Simulation summary

In at the Σ13 (320)[001] STGB in fcc Cu, Γ = 1/0.69 atoms/nm²
functional: RPBE
remark: only its sign in r2SCAN was checked against measurements
change in ideal work of separation per segregant atom, Rice-Wang thermodynamic model, segregant remaining at its as-fractured site (negative if embrittling): -0.26 eV

silicon at the Σ7 (321)[-111] symmetric tilt grain boundary in body-centered cubic molybdenum, Γ = 1/0.93 atoms/nm²
functional: DFT (r2SCAN)
remark: only its sign was checked against measurements
change in Griffith work of interfacial separation per solute atom (Rice-Wang, negative if embrittling), solute at the energetically preferred site on either fracture surface: -0.53 eV
change in work of separation per area, solute in the most favourable surface site on either side of the fracture: -0.09 J m⁻²

H-doped (20-21)[1-210] symmetric tilt GB in hcp Ru, Γ = 1/0.72 atoms/nm²
functional: DFT (r2SCAN)
remark: only its sign was checked against measurements; the host has moments that may be an artifact
change in Griffith work of interfacial separation per solute atom (Rice-Wang, negative if embrittling), solute at the energetically preferred site on either fracture surface: -0.76 eV
change in work of separation per area, solute in the most favourable surface site on either side of the fracture: -0.17 J m⁻²